Calculated properties

Within HSE06 + SOC, the junction between AlAsP (93.75% P) and GaP grown on Al0.8125Ga0.1875P(110) is found to have a ΔEc (GaP relative to AlAs0.0625P0.9375) of 0.578 eV, a ΔEv (AlAs0.0625P0.9375 relative to GaP) of -0.545 eV, a theoretical band gap Eg of AlAs0.0625P0.9375 of 2.173 eV and a theoretical band gap Eg of GaP of 2.205 eV.